Simulation summary

[PET-OMAD-S (machine-learned potential)] Ge3Sn3N8 [#146] (remark: without LO-TO splitting): highest-frequency Γ mode without LO–TO splitting = 789 cm⁻¹
[HSE06] zinc-blende AlSb, +0.5% uniaxial strain along [111]: theoretical direct band gap = 2.300 eV; vs measured: unstrained AlSb (zincblende, F-43m): smallest direct gap = 2.22 eV (298 K, electroreflectance)
[PET-MAD-S 1.6 (machine-learned potential)] MgZn2Te3 [#8]: average volume per atom = 30.2 A^3/atom
[PBEsol] TiSi3O8 [#65]: harmonic mean of the directional hole effective masses = 1.505 m_e